DFT results

Within r2SCAN shifted to the HSE06 gap, lead tetraborate (PbB₄O₇) (space group Pmn2₁, no. 31) is found to have a RI (long-wavelength limit) of 1.89, an electronic dielectric constant of 3.59, a RI at 589 nm of 1.92, a long-wavelength refractive-index anisotropy of 0.004, a 589 nm birefringence of 0.004 and an Abbe number Vd of 53. As measured, it has a refractive index of 1.935 (at 589 nm, higher of two listed indices). Zr₂Ti₂In (space group I4/mmm, no. 139) was studied in r²SCAN, where its E_f equals -0.12 eV/atom. The 119Sn Mössbauer spectrum of Cs3U3SnS8 (space group R-3m) was studied in r2SCAN+rVV10, where its isomeric shift of Sn referred to CaSnO₃ or SnO₂ equals 3.97 mm/s, its Sn quadrupole splitting equals 0.08 mm/s, its electric field gradient (EFG) Vzz at tin nuclei equals -1.00 ×10²¹ V/m² and its (Vxx − Vyy)/Vzz at the Sn site equals 0.00. CsAlH₅As₃O₁₂ (space group Cc, no. 9) was studied in r²SCAN, where its pressure coefficient of the band gap dE_g/dP equals 76.6 meV/GPa, its theoretical band gap volume deformation potential equals -2.99 eV, its theoretical direct-gap volume deformation potential aV equals -2.99 eV and its bulk modulus B equals 39.0 GPa. Within r²SCAN, Ti₁₀Ga₆N (space group P3̄1m, no. 162) (remark: metallic, and in good metals electrons carry most of the heat) is found to have a B/G of 1.49, a vl of 6.63 km/s, a transverse elastic wave velocity vt of 3.94 km/s, an average elastic wave velocity vm of 4.36 km/s, a Debye temperature of 523 K and a κL,min of 1.3 W/m·K. Mn₃Pd₂Au₄ (space group P1̄, no. 2) was studied in r²SCAN, where its N_3d(EF) of Mn in states/(eV·Mn atom) equals 0.24, its N_4d(EF) of Pd in states/(eV·Pd atom) equals 0.17 and its N_5d(EF) of Au in states/(eV·Au atom) equals 0.058. Within r²SCAN, Ni₆IrZn₅ (space group Immm, no. 71) is found to have an interband part of Im ε(ω) at a photon energy of 3 eV of 10 and an interband part of Im ε(ω) at a photon energy of 5 eV of 8.7. TlPuHF₆ (space group P1, no. 1) was studied in r²SCAN, where its site-resolved magnetic moment (Pu) equals 3.44 μB. TlNpSnCl6 (space group P-31c) was studied in r2SCAN+U, where its number of 5s electrons per tin atom in filled states equals 2.0, its Sn 5s-band center vs. VBM (occupied states) equals -5.07 eV, its number of 5p electrons per tin atom in filled states equals 1.2, its number of 3p electrons per chlorine atom in filled states equals 5.4 and its Cl 3p-band center vs. VBM (occupied states) equals -3.18 eV. BaAl2Te4 (space group I422) was studied in r2SCAN+rVV10, where its average Bader volume per Ba atom equals 29.4 Å³, its average Bader volume per Al atom equals 8.1 Å³ and its average Bader volume per Te atom equals 48.9 Å³. AuUI₆ (space group C2/m, no. 12) was studied in r2SCAN+rVV10, where its energy above the hull (EAH) equals 33 meV/atom, its cohesive energy equals 2.96 eV/atom, its density equals 6.32 g/cc and its ΔHf (incl. SOC) equals -0.640 eV/atom. C₂₂H₂₂N₂O₆ (space group P1̄, no. 2) was studied in r2SCAN+rVV10 shifted to the HSE06 gap, where its RI (long-wavelength limit) equals 1.72, its electronic dielectric constant equals 2.96, its RI at 589 nm equals 1.76, its long-wavelength refractive-index anisotropy equals 0.239, its 589 nm birefringence equals 0.265 and its Abbe number Vd equals 29. W₂Fe₅SiB₂ (space group P4/mbm, no. 127) was studied in r²SCAN, where its density of states at the Fermi energy equals 0.59 per eV per atom. Pr₃CoGe₂ (space group Pnma, no. 62) was studied in r²SCAN, where its number of 5d electrons per praseodymium atom in filled states equals 2.2, its mean energy of the filled praseodymium 5d states measured from the Fermi level equals -1.84 eV, its number of 3d electrons per cobalt atom in filled states equals 7.8, its mean energy of the filled cobalt 3d states measured from the Fermi level equals -2.02 eV, its number of 4s electrons per germanium atom in filled states equals 1.4 and its mean energy of the filled germanium 4s states measured from the Fermi level equals -8.25 eV. Within r²SCAN, BaIrAl (space group Pnma, no. 62) is found to have a CIELAB lightness L* of 78, a CIE a* of 0.00, a CIELAB yellow-blue coordinate b* of 3 and a CIELAB chroma of 4. Within r2SCAN+U, InPuSn₂Br₈ (space group P1̄, no. 2) is found to have a site-resolved magnetic moment (Pu) of 4.82 μB. C₁₈H₂₈N₄O₈ (space group P1̄, no. 2) was studied in r2SCAN+rVV10, where its elastic constant C24 equals 5.1 GPa, its elastic constant C25 equals -4.4 GPa, its elastic constant C26 equals -2.9 GPa, its elastic constant C34 equals 4.5 GPa, its elastic constant C35 equals 1.7 GPa and its elastic constant C36 equals -3.4 GPa. Within r²SCAN, La2IrAgAu (space group P4/nmm) is found to have a CIELAB lightness L* of 76, a CIE a* of 9, a CIELAB yellow-blue coordinate b* of 2 and a CIELAB chroma of 9. MgHfTeO6 (space group P-31c) was studied in r2SCAN + SOC, where its magnitude of the valence-band spin splitting equals 0.00 meV, its k-linear spin-splitting coefficient of the valence band equals 0.00 eV Å, its spin splitting of the conduction band equals 0.00 meV and its CB spin-splitting coefficient α equals 0.00 eV Å. C8H14N2O2 (space group P-1) was studied in r2SCAN+rVV10, where its number of 2p electrons per carbon atom in filled states equals 2.9, its C 2p-band center vs. VBM (occupied states) equals -4.63 eV, its number of 1s electrons per hydrogen atom in filled states equals 0.7, its H 1s-band center vs. VBM (occupied states) equals -4.81 eV, its number of 2p electrons per oxygen atom in filled states equals 4.6 and its O 2p-band center vs. VBM (occupied states) equals -2.66 eV. Within r²SCAN, Zr₃NiPtAuZn₃ (space group P6̄, no. 174) is found to have a bulk modulus of 147 GPa. Within r²SCAN, pre-perovskite PbTiO3 (space group I4/m) is found to have an electric field gradient (EFG) Vzz at lead nuclei of -37.4 ×10²¹ V/m², a (Vxx − Vyy)/Vzz at the Pb site of 0.35, an electric field gradient (EFG) Vzz at titanium nuclei of 1.40 ×10²¹ V/m², a (Vxx − Vyy)/Vzz at the Ti site of 0.60, a magnitude of the Ti quadrupole coupling constant of 8.38 MHz and a highest ν_NQR(Ti) of 1.73 MHz. RbMnAs2O7 (space group P-1) was studied in r2SCAN+U, where its electric field gradient (EFG) Vzz at manganese nuclei equals -3.71 ×10²¹ V/m², its (Vxx − Vyy)/Vzz at the Mn site equals 0.09, its magnitude of the Mn quadrupole coupling constant equals 29.6 MHz and its highest ν_NQR(Mn) equals 8.87 MHz. SrCuF₄ (space group Cmc2₁, no. 36) was studied in r2SCAN+U, where its magnetization M equals 0.00 μ_B/atom. Within r²SCAN, ScPtCuSn (space group F4̄3m, no. 216) is found to have a bare intraband plasma frequency ħω_p of 3.88 eV, a ħω of the lowest plasmon of 13.96 eV, a LSPR quality factor −ε′/ε″ (λ = 633 nm) of 0.50, a solar absorptance of an opaque sample of 45 %, a visible light transmittance of a 10 nm film of 28 % and a mean imaginary part of the interband dielectric function from 800 to 2500 nm of 19. K₄ZnW₃O₁₂ (space group P1̄, no. 2) was studied in r²SCAN, where its modulus of elasticity in shear equals 14.0 GPa, its Young's modulus E equals 36.4 GPa, its Poisson ratio (ν) equals 0.30, its density equals 4.53 g/cc, its bulk modulus B equals 29.9 GPa and its universal anisotropy equals 0.84. Within r²SCAN, HfMnAs (space group Pnma) is found to have a N_5d(EF) of Hf in states/(eV·Hf atom) of 0.77, a N_3d(EF) of Mn in states/(eV·Mn atom) of 0.71, a N_4s(EF) of As in states/(eV·As atom) of 0.009 and a N_4p(EF) of As in states/(eV·As atom) of 0.077. CrNi₂Pd₆ (space group Fmmm, no. 69) was studied in r²SCAN, where its density of states at the Fermi energy equals 0.92 per eV per atom. Within r2SCAN+rVV10, NaSrBiSe3 (space group P21/m) is found to have a conduction-band effective mass of 0.38 m_e. K₂SnS₄ (space group C2/m, no. 12) was studied in HSE06, where its theoretical smallest valence-to-conduction band separation at the same k-point equals 2.85 eV, its theoretical electronic band gap Eg with SOC included equals 2.75 eV and its theoretical smallest direct gap including spin–orbit coupling (SOC) equals 2.85 eV. Within r2SCAN+rVV10, K(NH₃)₂Cl (space group C2/c, no. 15) is found to have a mh at 12° to the (001) plane normal of 4.8 m_e, a b-axis hole mass mh,b of 6.3 m_e and a hole effective mass mh* at 12° from [100] of 11 m_e. Within r²SCAN, Y8Ge5As (space group I-4) (remark: metallic, and in good metals electrons carry most of the heat) is found to have a B/G of 1.70, a vl of 4.82 km/s, a transverse elastic wave velocity vt of 2.77 km/s, an average elastic wave velocity vm of 3.07 km/s, a Debye temperature of 315 K and a κL,min of 0.68 W/m·K.